First-principles data

With PBE, we obtain for Hf2SnSiO8 (space group Cmmm, No. 65) an energy per atom referenced to the Cmm2 atomic arrangement of -15.40 meV atom⁻¹.
With SevenNet-l3i5+D3(BJ) (machine-learned potential), we obtain for ZrGe2SiO8 (space group Cmmm, No. 65) an energy per atom referenced to the Cmm2 atomic arrangement of -9.793 meV atom⁻¹.